r²SCAN predicts that Ba1 P2 Ti1 in R-3m has a net spin moment of 0.0 Bohr magnetons per atom.

r2SCAN+rVV10 gives Bi15 Gd1 S1 Se16 Te15 in P1 (remark: the magnetic order is undecided) a net spin moment of 0.1 Bohr magnetons per atom.